Simulation summary

When an O atom (bonded to 4 Zn at 1.93 to 2.22 Å) in amorphous gallium zinc oxide with an atomic Ga:Zn ratio of 1:5 (melt-quench model no. 5, without defects) is calculated with LAK on r2SCAN geometries (remark: such values missed their lab check; a learned potential made the glass), the ¹⁷O QCC (C_Q) is -2.43 MHz. When an O atom (bonded to 3 In; 3.69 Å from the defect) at interstitial H (charge -1; as a hydroxyl; nearest metals Zn at 2.6 Å, In at 2.7 Å, Ga at 2.8 Å, In at 2.9 Å and In at 2.9 Å) in amorphous In-Ga-Zn-O (In:Ga:Zn = 5:1:6) is calculated with LAK on r2SCAN geometries (remark: such values missed their lab check; a learned potential made the glass; it may ionize in a larger cell; metals trap two of the electrons, and in HSE06 such forms are almost never as stable as charge +1), the ¹⁷O QCC (C_Q) is 4.50 MHz.